Simulation summary

With r2SCAN, we obtain for Li2ZnO2 (P-3m1) a volumetric heat capacity at 298 K in the harmonic approximation (r2SCAN) of 3.58 MJ/(m³·K).
With derived from harmonic phonons (r²SCAN, with PBE+U's Born charges), we obtain for Li2NiO2 (P-3m1) a volumetric heat capacity at 298 K in the harmonic approximation (r2SCAN) of 3.62 MJ/(m³·K).
With r2SCAN, we obtain for Lu(OH)3 (P63/m) a volumetric heat capacity at 298 K in the harmonic approximation (r2SCAN) of 3.09 MJ/(m³·K).
With r2SCAN, we obtain for rock-salt GdN a volumetric heat capacity at 298 K in the harmonic approximation (r2SCAN) of 2.33 MJ/(m³·K).
Calculations on delafossite CuAlO2 (R-3m) with r2SCAN yield a volumetric heat capacity at 298 K in the harmonic approximation (r2SCAN) of 2.93 MJ/(m³·K).
With r2SCAN, we obtain for VAlB4 (Immm) a volumetric heat capacity at 298 K in the harmonic approximation (r2SCAN) of 3.04 MJ/(m³·K).
Calculations on BaLaAl2O6 (P4/mmm) with r2SCAN yield a volumetric heat capacity at 298 K in the harmonic approximation (r2SCAN) of 2.87 MJ/(m³·K).
With derived from harmonic phonons (r²SCAN, with PBE+U's Born charges), we obtain for SrVHO2 (P4/mmm) a volumetric heat capacity at 298 K in the harmonic approximation (r2SCAN) of 2.58 MJ/(m³·K).
With r2SCAN, we obtain for Li2CaF4 (I4/mmm) a volumetric heat capacity at 298 K in the harmonic approximation (r2SCAN) of 3.28 MJ/(m³·K).
Calculations on Cu2CdB2O6 (P21/c) with derived from harmonic phonons (r²SCAN, with PBEsol's Born charges) yield a volumetric heat capacity at 298 K in the harmonic approximation (r2SCAN) of 2.51 MJ/(m³·K).